Within r2SCAN+SOC, the Cu3In(100) surface (space group I4/mmm, #139) (thickness t = 3.8 Å) is found to have a computed bandgap of 0.00 eV.
NaSr2Ta3O9 (space group P-3m1) was studied in PBEsol, where its N(E) within ~0.4 eV of E_F equals 0.188 states/eV per atom.